We ran r²SCAN+rVV10 on Co4SrBaO6 (C2/m) and found that its largest spin moment on one atom is 0.919 μB.